DFT results

DFT (r2SCAN) predicts that neutral antisite Ga on the Al sublattice (next to 4 Al, 4 Ga and 4 Nb) in Nb2Ga3Al3 (P-4m2) (cell size N_atoms = 32) has a mean outward shift of the defect site's first shell of neighbours of 0.005 Å and a largest shift of a host atom of 0.009 Å.
DFT (r2SCAN) predicts that neutral antisite Se on the Ge sublattice in Cu2HgGeSe2Te2 (Fmm2) (cell size N_atoms = 32) has a mean outward shift of the defect site's first shell of neighbours of 0.219 Å and a largest shift of a host atom of 0.342 Å.
DFT (r2SCAN) gives the neutral Ga vacancy in Ni9Ga2As (P4/mmm) (cell size N_atoms = 48) a mean outward shift of the defect site's first shell of neighbours of -0.046 Å and a largest shift of a host atom of 0.061 Å.
DFT (r2SCAN) gives the neutral Zn vacancy (site 1 of 4) in HgZn2S2Se (P3m1) (cell size N_atoms = 36) a mean outward shift of the defect site's first shell of neighbours of -0.072 Å and a largest shift of a host atom of 0.425 Å.